one-shot HSE06 on r²SCAN+rVV10 orbitals and geometries gives an unsupported (101) nanosheet comprising 8 cationic layers of orthorhombic Pca21-Hf$_{0.5}$Zr$_{0.5}$O$_{2}$ (polar along c, Hf and Zr ordered in alternate layers, after adsorption of 3 HCl on each face of the 37 Å² cell) (remark: not checked against measurements; includes the effect of the field from its faces' net charge; it may have no barrier to the lower form; only metastable) a slab energy in excess of the bulk crystal and free HCl at 0 K, divided by the total area of both surfaces of 0.141 J/m2 and a formation energy relative to monoclinic P21/c bulk and gas-phase HCl at 0 K of 106.7 meV per cation.